Simulation summary

Calculations on SnAsS3 (R-3) (on the lattice of SnPS3) with r2SCAN+rVV10 yield a mean NN distance of 2.305 Å and an average nearest-neighbor distance at the 4-coordinate As site of 2.228 Å. Calculations on SnCd3Ag2 (#12) (in the unit cell of Ag2In3Sn) with r²SCAN yield a mean NN distance of 3.001 Å and an average nearest-neighbor distance at the 12-coordinate Cd site of 3.189 Å. With r2SCAN+rVV10, we obtain for Bi2AlSe4 (#166) (in the unit cell of InBi2Se4) a mean NN distance of 2.809 Å and an average nearest-neighbor distance at the 6-coordinate Al site of 2.764 Å. Calculations on BiIn3Ag12 (#229) ([001] axis strained by -3.6%, remaining dimensions unchanged) with r²SCAN yield a mean NN distance of 2.897 Å, a minimum distance from In to its nearest neighbors of 2.885 Å and a longest In–neighbour distance in the first coordination sphere of 2.991 Å.